DFT results

Task: estimate the HSE06 on r²SCAN geometries result for a Ga atom (neighbours O at 1.82, 1.83 and 1.87 Å; H at 1.64 Å; nearest metal Ga at 3.11 Å; 1.64 Å from the defect) at an O vacancy holding two H (charge 0; as two H on metals; the missing O was bonded to 3 In and 1 Ga; nearest metals Ga at 1.9 Å, In at 2.3 Å, In at 2.4 Å, In at 2.8 Å and In at 3.6 Å) in low-density amorphous InGaZnO4 (5.53 g/cm³) (remark: such values missed their lab check; a learned potential made the glass; includes a lasting rearrangement of the glass).
Answer: quadrupole coupling C_Q of ⁷¹Ga -14.0 MHz and field-gradient asymmetry η 0.16

Task: estimate the r2SCAN meta-GGA result for Ga on Si's site next to interstitial H in α-quartz SiO2 (space group P3221) (charge 0).
Answer: Bader charge of O (one atom 1.0 Å from the defect's centre) -1.45 e, Bader charge of O (one atom 1.9 Å from the defect's centre) -1.48 e, Bader charge of O (one atom 2.5 Å from the defect's centre) -1.48 e, Bader charge of Si (one atom 2.6 Å from the defect's centre) 3.25 e, Bader charge of O (one atom 2.6 Å from the defect's centre) -1.48 e and Bader charge of O (one atom 3.1 Å from the defect's centre) -1.63 e

Q: What does harmonic transition-state theory on RPBE//rev-vdW-DF2 give for detachment of the C(CH2CH2)CHCHCHCH ring from Ru(cyclo[C(CH2CH2)CHCHCHCH])* on Ru(10-11), with both the ring and Ru remaining adsorbed (remark: DFT didn't follow the whole path)?
A: The log10 of the forward rate constant in s⁻¹ (200 °C) is -8.7, the log10 of the forward rate constant in s⁻¹ (300 °C) is -5.1, the log10 of the forward rate constant in s⁻¹ (400 °C) is -2.5 and the log10 of the backward rate constant in s⁻¹ (300 °C, per site at unit coverages) is -2.0.